According to PBEsol, a (11-21)-oriented AlY3Si5 surface in P-62m has a surface energy of 0.86 J/m2.
According to r2SCAN, a (110)-oriented Ge2Se surface in Cmmm has a surface energy of 0.50 J/m2.
At the r²SCAN+rVV10 level, a (311)-oriented Al4Sb3As surface in P-43m shows a surface energy of 0.92 J/m2.
According to r2SCAN, the (301) surface of AgCu2Sc3Se6 in C2/m has a surface energy of 0.44 J/m2.
According to r2SCAN, a (10-11)-oriented Zr3S2 surface in P6_3/mmc has a surface energy of 1.74 J/m2.
At the r²SCAN+rVV10 level, a (001)-oriented Ga5Mn13Cu6Te24 surface in C222 shows a surface energy of 0.65 J/m2.
At the r2SCAN level, a (10-10)-oriented RuLi2Si3 surface in P6_3/mmc shows a surface energy of 0.84 J/m2.
At the PBEsol level, a (112)-oriented Ga2Be3Fe6Si5 surface in P4/mmm shows a surface energy of 1.97 J/m2.
According to r²SCAN+rVV10, a (130)-oriented CuPrCsTe3 surface in Cmcm has a surface energy of 0.36 J/m2.
According to r2SCAN, a (13-1)-oriented Al5Mg3ScC6 surface in Cm has a surface energy of 1.52 J/m2.
According to r2SCAN, a (103)-oriented chalcopyrite ZnGeSb2 surface has a surface energy of 0.65 J/m2.
At the r2SCAN level, a (112)-oriented WY2N4 surface in Pnma shows a surface energy of 1.58 J/m2.
According to r2SCAN, the (20-21) surface of Co3Ni in P63/mmc has a surface energy of 2.57 J/m2.
At the r2SCAN level, a (10-11)-oriented MoVTi2C4 surface in P6_3/mmc shows a surface energy of 2.76 J/m2.
According to PBEsol, a (103)-oriented MoNb4Hf surface in P4/mmm has a surface energy of 2.34 J/m2.
At the r2SCAN level, a (331)-oriented Pd6ZrSc surface in Fm-3m shows a surface energy of 2.00 J/m2.
At the r²SCAN+rVV10 level, a (210)-oriented Cs4GeTe4 surface in P-43n shows a surface energy of 0.25 J/m2.
At the r2SCAN level, the (001) surface of Rb3MoN3 in C2/m shows a surface energy of 0.44 J/m2.
At the r2SCAN level, the (11-22) surface of MgAl3 in P3m1 shows a surface energy of 0.84 J/m2.
According to r²SCAN+rVV10, the (021) surface of KTlGa2Te3 in P2/m has a surface energy of 0.37 J/m2.
At the PBEsol level, the (10-13) surface of TiWN2 in P63/mmc shows a surface energy of 1.59 J/m2.
According to r2SCAN, a (12-31)-oriented Mo2Ti surface in P-3m1 has a surface energy of 2.81 J/m2.
At the r2SCAN level, the (001) surface of CoCu6Ga3 in P4/mmm shows a surface energy of 1.55 J/m2.
According to r2SCAN, a (101)-oriented Cs8O surface in I4/m has a surface energy of 0.01 J/m2.